First-principles data

compound & space group & system & method & remark & result \\
\hline
CdSeTe$_7$Zn$_7$ & Pm & neutral vacant tellurium site (site 1 of 7), 32 atoms per supercell, pure elements as reference & r2SCAN+SOC & doubtful: it includes the strain energy of another functional's geometry & ΔE$_f$ 3.7 eV \\
AcLi$_2$NaP$_2$ & P$\bar{3}$m1 & neutral lithium-on-sodium antisite defect, 54 atoms per supercell, pure elements as reference & r2SCAN & - & ΔE$_f$ -0.3 eV \\
In2Ga2STe5 & Cm & - & PET-OMat-S (machine-learned potential) & without LO-TO splitting & highest Γ-point phonon frequency 267 cm^-1 \\
GaInSTe & P$\bar{3}$m1 & two-dimensional crystal, 1 layer thick & LDA & doubtful & CBM depth below vacuum 5.2 eV \\